DFT results

| Compound | Case | Theory | Remark | Width of a shear domain wall (Frenkel-Kontorova model) [nm] |
|---|---|---|---|---|
| a parallel bilayer of WSe2 sliding from AbA BcB to AbA CaC stacking | under a vertical pressure of 4 GPa, sites lettered from the bottom, anions in capitals | LDA | the same calculation in r2SCAN+rVV10 missed its lab check | 2.43 |
| bilayer H-MoTe₂ at 0° twist with one layer sliding from the AbA BcB to the AbA CaC configuration | sites lettered from the bottom, anions in capitals | rev-vdW-DF2 | the same calculation in r2SCAN+rVV10 missed its lab check; sensitive to the choice of valence shells | 3.26 |
| AP-stacked bilayer SnSe₂ along the sliding path from AbC AcB to AbC BaC | at +4% biaxial strain, sites lettered from the bottom, anions in capitals | r²SCAN+rVV10 | this method missed its lab check | 2.82 |
| bilayer α-In₂Se₃ (tetrahedral sides facing each other) sliding from AcBbA BcCaB to AcBbA CaAbC stacking | at +2% biaxial strain, sites lettered from the bottom, anions in capitals | LDA | the same calculation in r2SCAN+rVV10 missed its lab check; a layer's own planes slip at some shifts, so it may keep its form only by symmetry | 3.10 |
| parallel BN bilayer along the Ab Bc → Ab Ca sliding path | at -2% biaxial strain, sites lettered from the bottom, anions in capitals | rev-vdW-DF2 | the same calculation in r2SCAN+rVV10 missed its lab check; sensitive to the choice of valence shells | 7.17 |
| AP-stacked bilayer HfSe₂ along the sliding path from AbC AcB to AbC BaC | under a vertical pressure of 2 GPa, sites lettered from the bottom, anions in capitals | LDA | the same calculation in r2SCAN+rVV10 missed its lab check | 3.24 |
| 0°-aligned InSe bilayer with one layer shifting laterally from AbbA BccB to AbbA CaaC registry | under a vertical pressure of 0.5 GPa, sites lettered from the bottom, anions in capitals | rev-vdW-DF2 | the same calculation in r2SCAN+rVV10 missed its lab check; sensitive to the choice of valence shells | 2.96 |
| bilayer MoSe₂ (0° twist, sliding from AbA BcB to AbA CaC) | at -1% biaxial strain, sites lettered from the bottom, anions in capitals | r²SCAN+rVV10 | this method missed its lab check | 4.26 |
| AP-stacked bilayer HfS₂ along the sliding path from AbC AcB to AbC BaC | at -2% biaxial strain, sites lettered from the bottom, anions in capitals | optB86b-vdW | the same calculation in r2SCAN+rVV10 missed its lab check; sensitive to the choice of valence shells | 4.89 |
| a bilayer of WSSe (S-W-Se from the bottom) on WSSe (Se-W-S from the bottom) sliding from AbA BcB to AbA CaC stacking | sites lettered from the bottom, anions in capitals | optB86b-vdW | the same calculation in r2SCAN+rVV10 missed its lab check; sensitive to the choice of valence shells | 4.14 |
| a parallel bilayer of WS2 sliding from AbA BcB to AbA CaC stacking | under a vertical pressure of 1 GPa, sites lettered from the bottom, anions in capitals | rev-vdW-DF2 | the same calculation in r2SCAN+rVV10 missed its lab check; sensitive to the choice of valence shells | 3.57 |
| AP-stacked bilayer PtSe₂ along the sliding path from AbC AcB to AbC BaC | at +4% biaxial strain, sites lettered from the bottom, anions in capitals | optB86b-vdW | the same calculation in r2SCAN+rVV10 missed its lab check; sensitive to the choice of valence shells | 2.74 |